compound  symmetry  system  theory  remark  result
Hf2NbCr2N5  R3m, no. 160  under biaxial strain of -3% in the (0001) plane, other dimensions fixed  LDA  doubtful  net magnetic moment μ 0.31 μB per atom
BaSrIrO4  I4mm, no. 107  -  PBEsol  doubtful  maximum atom-resolved spin moment 0.089 μB
KLaHf2O6  P4/mmm, no. 123  -  r²SCAN  -  calculated band-gap energy 4.06 eV
Ca4SbBiO  I4mm, no. 107  -  PBE  -  direction-averaged hole mass mh (harmonic mean) 0.225 mₑ; polycrystalline shear modulus in the Voigt-Reuss-Hill approximation 29.39 GPa; Young's modulus E in the Hill approximation 71.68 GPa; c11 94.10 GPa; c12 24.87 GPa